First-principles data

formula  case  functional  net Bader charge on Zr in the ground state [e]  change in Zr Bader charge relative to the perfect crystal [e]
m-zirconium dioxide  complex formed by a La-for-Zr substitution and a C-for-O substitution (LaZr–CO), charge -1, on the O site with 4 Zr at 2.15 to 2.27 Å, atom: Zr with 6 O at 2.04 to 2.40 Å and 1 C at 2.10 Å, 2.1 Å from the defect  r²SCAN  2.47  -0.19